Simulation summary

| formula | symmetry | functional | crystallographic density Dx [g/cc] | mean NN distance [Å] | a-axis lattice constant [Å] | cell parameter along the b axis [Å] | c-axis lattice parameter [Å] | β (conventional cell) [°] |
|---|---|---|---|---|---|---|---|---|
| YSc₃Al₂N₆ | P2/m | HSE06 | 4.566 | 2.192 | 5.455 | 3.141 | 7.679 | 90.08 |